Calculated properties

| Compound | Space group | System | Functional | Strain energy E<sub>s</sub> [meV atom⁻¹] | Half-trace of the in-plane stress tensor (compression negative) [GPa] |
|---|---|---|---|---|---|
| orthorhombic Ag<sub>5</sub>In<sub>3</sub>Sb<sub>4</sub> | No. 25 | ε<sub>biax</sub> = +1.6% in the (001) plane, all other strains zero | MACE-MPA-0 (machine-learned potential) | 3.218 | 1.255 |
| BiSbSeTe2 | C2/m | +3% biaxial strain in the (100) plane | PBE+D3(BJ) | 11.46 | 1.998 |